DFT results

tetragonal SrAuIn₂Ge in I4mm, Hf-on-Sr substitution, 1 in 5 | PET-OMat-S (machine-learned potential) | substitution energy E_sub 3.26 eV
monoclinic Sc₂GaAlN₄ in P2/m, Zn-on-Al substitution, 1 in 4 | r2SCAN | unit cell dimension a 5.239 angstrom | unit cell dimension b 3.093 angstrom | lattice parameter c 5.359 angstrom | mean dopant-site bond length (CN = 6) 2.201 angstrom | change in cell volume per atom 1.062 %
orthorhombic ZrRhPdAu in Pmmm, neutral Au vacancy, 32-atom cell | r²SCAN+SOC (remark: doubtful: the average over energy may be far from the value at the Fermi level itself, and can even change the other way) | density of states within about 0.4 eV of the Fermi energy 0.137 states/eV per atom
trigonal AlNbCN(112̄0) slab in P3m1, 8.1 Å film | r²SCAN+SOC | work function Φ 3.65 eV